Simulation summary

trigonal SmCuZnAs2 (space group No. 156) by DFT-r2SCAN => shear modulus 32 GPa, Young's modulus 85 GPa